Task: estimate the r2SCAN+U result for Ba2NiPdO5 (P2/m) (remark: the magnetic order is undecided).
Answer: largest site-resolved magnetic moment 0.84 μ_B, magnetisation μ0M 0.03 T, absolute spin polarisation at the Fermi level 79 % and FM stabilisation energy against the most favourable competing order 0.0 meV per magnetic atom

Task: estimate the DFT-r2SCAN result for a CrY2C2(010) slab (Pnma).
Answer: work function Φ 3.5 eV